Simulation summary

Calculations on Ca1 Cd2 Cs2 Se4 [C2/m, No. 12] ((010) biaxial strain, ε∥ = -3%, ε⊥ = 0) with HSE06 yield a computed band gap of 2.50 eV.